First-principles data

Q: What does r²SCAN give for Ir₅NiHfSc (P4/mmm)?
A: The formation energy is -0.69 eV per atom.

Q: What does GGA-PBEsol give for PdSrP (P6₃/mmc)?
A: The ratio of the highest to the lowest resistivity by direction is 23.42, the phonon-limited resistivity at 300 K along the best direction is 19.29 μΩ cm and the resistivity at 300 K of a square wire 8 nm wide is 28.2 μΩ cm.

Task: estimate the r2SCAN+rVV10 result for TaSe₂Br₂ (C2/m).
Answer: volume 25.6 Å³ per atom

Task: estimate the r2SCAN+rVV10 result for SnP₂S₆ (C2).
Answer: formation energy -0.34 eV per atom

Task: estimate the r2SCAN+rVV10 result for ZrRa₂Se₄ (Pbam).
Answer: lowest optical vibration -58 cm⁻¹ and highest vibration at Γ, with the longitudinal shift 259 cm⁻¹

Task: estimate the a learned potential, on a structure that the potential relaxed and DFT didn't result for Bi₂CuLa (Cmcm).
Answer: volume by a learned potential, on a structure that it relaxed and DFT didn't 26.29 Å³ per atom, formation energy by a learned potential, on a structure that it relaxed and DFT didn't -0.552 eV per atom and energy above rivals by a learned potential, on a structure that it relaxed and DFT didn't 116 meV per atom

Task: estimate the Boltzmann equation in PET-MAD, on a structure that the potential relaxed and DFT didn't result for Th₃MgAs₂O₄ (I-4m2) (temperature: 300).
Answer: mean lattice thermal conductivity at 300 K by the Boltzmann equation in a learned potential 6.37 W/(m K), lattice thermal conductivity in its best direction at 300 K by the Boltzmann equation in a learned potential 8.20 W/(m K), lattice thermal conductivity in its worst direction at 300 K by the Boltzmann equation in a learned potential 2.70 W/(m K), ratio of the best direction's lattice thermal conductivity to the worst's at 300 K by the Boltzmann equation in a learned potential 3.04, mean lattice thermal conductivity with one isotope of each element at 300 K by the Boltzmann equation in a learned potential 6.39 W/(m K) and mean width of the phonons, as a share of their frequency, at 300 K by the Boltzmann equation in a learned potential 1.4 %

Q: What does at 0 K, r2SCAN give for AlBaNaH₆ (F-43m)?
A: The largest clamped Pockels coefficient r is 4.55 pm/V, the largest clamped n³r over the permittivity along the field is 2.33 pm/V and the clamped n³r in the best direction is 31.5 pm/V.

Task: estimate the r²SCAN result for Ag₄SrSb₂ (R-3m).
Answer: net magnetic moment 0.00 μB per atom

Q: What does r2SCAN+rVV10 give for LaCaBa₂Sb₃ (P2₁3)?
A: The net magnetic moment is 0.00 μB per atom.

Task: estimate the a constant relaxation time in r2SCAN with spin-orbit coupling result for Mg₂BaP₂ (P-3m1) (temperature: 600, doping: 21).
Answer: Seebeck coefficient with 10²¹ electrons per cm³ at 600 K from the bands alone -80 μV/K and Seebeck coefficient with 10²¹ holes per cm³ at 600 K from the bands alone 125 μV/K

Q: What does r²SCAN give for SnAsBr (P-3m1)?
A: The electronic permittivity by r2SCAN is 7.42.

Q: What does r2SCAN+U give for FeBeK₂F₆ (I4/mmm)?
A: The volume is 11.8 Å³ per atom.

Task: estimate the r²SCAN result for RbNaGa2As2 (P-6m2).
Answer: calculated band gap 0.00 eV

Q: What does GW (G₀W₀@r2SCAN) give for RbHClF (Pmn2₁)?
A: The calculated band gap is 8.99 eV.

Task: estimate the HSE06+D3 result for InBiTeSe₂ (P6₃mc) (spin-paired calculation).
Answer: calculated band gap 0.59 eV

Q: What does r²SCAN give for NaBa(CO3)F (P-6m2)?
A: The formation energy is -2.56 eV per atom.

Task: estimate the r²SCAN result for AlAg₂ (Cmcm).
Answer: volume 16.4 Å³ per atom

Task: estimate the r²SCAN result for AgPd₅P (P4/mmm).
Answer: resistivity at 300 K 9.7 μΩ cm

Task: estimate the DD-r2SCANH result for Ca2H2(CN2) (P-3m1).
Answer: calculated band gap 5.31 eV

Q: What does r²SCAN give for B2 RuTi (Pm-3m)?
A: The phonon-limited resistivity at 300 K along the best direction in r2SCAN is 5.21 μΩ cm.

Q: What does r2SCANh give for GaLaH₆ (R-3)?
A: The formation energy is -0.30 eV per atom.

Q: What does a learned potential, which relaxed it where DFT didn't give for Cd₅NiLu (Cmcm)?
A: The volume, as a learned potential alone relaxes it is 19.66 Å³ per atom, the formation energy, as a learned potential alone relaxes it is -0.203 eV per atom and the energy above rivals, as a learned potential alone relaxes it is -2 meV per atom.

Task: estimate the HSE result for ordered In₀.₅Al₀.₅BO₃ (R-3).
Answer: volume 9.1 Å³ per atom